CdIn$_4$As$_4$Se in R3m, no. 160, Ge replacing As (site 1 of 4), 1-in-16 replacement by HSEsol -> computed energy of the lowest unoccupied state relative to the highest occupied state 0.000 eV
Pb$_2$CdSeTe$_2$ in P$\bar{3}$m1, no. 164, neutral Te on the Pb site, periodic cell with 24 atoms by LDA -> computed energy of the lowest unoccupied state relative to the highest occupied state 0.091 eV
Ga$_4$NP$_3$ in R3m, no. 160 by HSE06 -> computed energy of the lowest unoccupied state relative to the highest occupied state 0.190 eV
Ge$_2$Si$_3$ in I$\bar{4}$m2, no. 119, neutral vacant Ge site (next to 2 Ge and 2 Si), periodic cell with 50 atoms by HSE06 -> computed energy of the lowest unoccupied state relative to the highest occupied state 0.059 eV
1T-platinum disulphide, Fe replacing Pt, 16.7% Fe substitution by rVV10 (remark: doubtful: the moment doesn't fit the electron count, so bands are partly filled on this k-mesh) -> computed energy of the lowest unoccupied state relative to the highest occupied state 0.000 eV
InB4PSb4 in I-4, neutral Sb interstitial, 30-atom cell by LDA -> computed energy of the lowest unoccupied state relative to the highest occupied state 0.000 eV
Sb4Te3 in R-3m, S substituting for Te (3-fold site), 8.33% S by HSE06 -> computed energy of the lowest unoccupied state relative to the highest occupied state 0.000 eV
Sn$_6$Ge$_7$Si$_3$ in Pm, no. 6, neutral Sn on the Ge site (site 2 of 7), periodic cell with 32 atoms by r2SCAN+SOC -> computed energy of the lowest unoccupied state relative to the highest occupied state 0.000 eV
Nb3Al2C in P4132, Ag substituting for Nb, 1 in 12 by PBEsol -> computed energy of the lowest unoccupied state relative to the highest occupied state 0.000 eV
In$_6$P$_2$As$_3$Sb in P1, no. 1, Se replacing P (site 1 of 2), 1-in-4 replacement by BEEF-vdW -> computed energy of the lowest unoccupied state relative to the highest occupied state 0.000 eV
monoclinic diarsenic triselenide in P2$_1$/c, no. 14, I replacing Se (site 2 of 3), 1-in-24 replacement by HSE06+SOC -> computed energy of the lowest unoccupied state relative to the highest occupied state 1.002 eV, net spin magnetisation per cell 0.993 μB, max. atomic spin moment m$_s$ 0.335 μB, magnitude of the largest atomic orbital magnetic moment 0.005 μB
sodium trithiophosphate in Cmc2$_1$, no. 36, N replacing O, 1-in-4 replacement by PBEsol -> computed energy of the lowest unoccupied state relative to the highest occupied state 0.261 eV
In2Al2AsSb3 in Pm, neutral In vacancy (next to 4 Sb), 32-atom cell by HSE06 -> computed energy of the lowest unoccupied state relative to the highest occupied state 0.000 eV, net spin magnetisation per cell 1 μB, max. atomic spin moment m$_s$ 0.332 μB
RbGaBiH in P3m1, neutral Ga vacancy, 36-atom cell by BEEF-vdW -> computed energy of the lowest unoccupied state relative to the highest occupied state 0.000 eV
Ca$_3$RuO$_6$ in R$\bar{3}$, no. 148, neutral Cu interstitial defect, periodic cell with 40 atoms by AM05 -> computed energy of the lowest unoccupied state relative to the highest occupied state 0.000 eV
Nb$_2$Co$_2$GaBi in I$\bar{4}$2d, no. 122, neutral vacant Ga site, periodic cell with 24 atoms by GAM -> computed energy of the lowest unoccupied state relative to the highest occupied state 0.000 eV